Computed values

* Ti4IrN3 [P6_3/mmc]: DFT (r2SCAN) K_0 268 GPa